| compound | space group | theory | result |
|---|---|---|---|
| Li3Sc3SnGe2 | P-62m | r2SCAN | density of states at the Fermi level with spin-orbit coupling 0.12 per eV per atom |
| Sc4Bi2AsSe | P2/m | r2SCAN | density of states at the Fermi level with spin-orbit coupling 0.39 per eV per atom |
| Cr2CoIr | I4/mmm | r2SCAN | density of states at the Fermi level with spin-orbit coupling 1.04 per eV per atom; spin-orbit-corrected cohesive energy E_coh 4.52 eV per atom |
| ScMgPt4Ga2 | P4/mmm | r2SCAN | density of states at the Fermi level with spin-orbit coupling 0.27 per eV per atom |
| Ni5Ir3 | Cmmm | r2SCAN | density of states at the Fermi level with spin-orbit coupling 1.24 per eV per atom; spin-orbit-corrected cohesive energy E_coh 5.21 eV per atom |
| Pt7InSb2 | I4/mmm | r2SCAN | density of states at the Fermi level with spin-orbit coupling 0.32 per eV per atom |
| Ta3MoS8 | Cm | r2SCAN+rVV10 | density of states at the Fermi level with spin-orbit coupling 0.27 per eV per atom |
| SrCa2Sn4 | C2/c | r2SCAN | density of states at the Fermi level with spin-orbit coupling 0.20 per eV per atom |
| Ta4Fe3 | I4/mmm | r2SCAN | density of states at the Fermi level with spin-orbit coupling 0.52 per eV per atom; spin-orbit-corrected cohesive energy E_coh 6.32 eV per atom |
| Ca2PtCu | P2_1/m | r2SCAN | density of states at the Fermi level with spin-orbit coupling 0.34 per eV per atom; spin-orbit-corrected cohesive energy E_coh 3.90 eV per atom |
| SrBi2Cu2O4Se2 | I4/mmm | r2SCAN+rVV10 | density of states at the Fermi level with spin-orbit coupling 0.54 per eV per atom |
| HoOs2 | P63/mmc | r2SCAN | density of states at the Fermi level with spin-orbit coupling 0.96 per eV per atom |
| Ta8Fe | I4/mmm | r2SCAN | density of states at the Fermi level with spin-orbit coupling 1.04 per eV per atom; spin-orbit-corrected cohesive energy E_coh 7.17 eV per atom |
| Y3Ni2Ir7 | R-3m | r2SCAN | density of states at the Fermi level with spin-orbit coupling 0.86 per eV per atom; spin-orbit-corrected cohesive energy E_coh 6.19 eV per atom |
| FePt9In2 | P4/mmm | r2SCAN | density of states at the Fermi level with spin-orbit coupling 0.67 per eV per atom |
| La6Sb5S | C2/m | r2SCAN+rVV10 | density of states at the Fermi level with spin-orbit coupling 0.23 per eV per atom |